Calculated properties

DFT (r2SCAN) run on Ta6C3N (space group R3), B at the C position (B(C)) (site 3 of 3), 1 of 12 replaced finished: lattice parameter a = 5.417 Å, lattice parameter c = 15.01 Å, average bond length at the dopant site (6 nearest neighbors) = 2.224 Å, atomic volume change ΔΩ/Ω0 = 0.432 %
PET-OMat-S (machine-learned potential) run on SrMg5 intermetallic (space group P6/mmm) finished: bulk modulus B0 = 29 GPa
r2SCAN+D3(BJ) run on TiSn4S10 (space group P-3m1), In substituting for Sn (site 2 of 2), 1 in 16 finished: lattice parameter a = 3.617 Å, lattice parameter c = 29.50 Å, average bond length at the dopant site (6 nearest neighbors) = 2.601 Å, atomic volume change ΔΩ/Ω0 = -0.006 %
hybrid DFT (HSE06) run on Pt2AgB (platinum silver boride) (space group R3m), (11-20) surface, thickness t = 4.5 Å finished: electron work function = 4.82 eV